DFT results

orthorhombic Nb1 O8 Ti3 in #65, neutral Ti-site vacancy (site 1 of 2), 24-atom cell
functional: r2SCAN
density of states within about 0.4 eV of the Fermi level: 0.461 states/eV per atom

orthorhombic O4 Ta1 W1 in #65, substitutional Br impurity at the O site (next to 2 Ta and 1 W), 25% Br
functional: r2SCAN
remark: doubtful
lattice constant a: 8.449 Å
lattice constant b: 6.890 Å
mean distance from the doped site to its 3 nearest neighbours: 2.666 Å

rhombohedral K4 P2 Zn1 in #166, substitutional Si impurity at the P site, 1 in 8
functional: PBEsol
lattice constant a: 5.601 Å
lattice constant c: 26.16 Å
mean distance from the doped site to its nearest neighbour: 2.290 Å
change in volume per atom: 1.638 %

zinc-blende GaSb in #216
functional: PBE+D3
remark: doubtful
shear modulus (Hill average): 28.12 GPa
Young's modulus (Hill average): 71.16 GPa
elastic constant C11: 77.17 GPa
elastic constant C12: 37.21 GPa
elastic constant C44: 35.36 GPa
Poisson's ratio (Hill average): 0.265
experimental value: shear modulus = 34 GPa (polycrystal, 298 K), Young's modulus = 76 GPa (cubic, 298 K), C11 = 90.89 GPa (zinc blende), C12 = 40.4 GPa (single crystal, 298 K, adiabatic), C44 = 43.16 GPa (single crystal, 298 K), Poisson's ratio = 0.3 (sphalerite)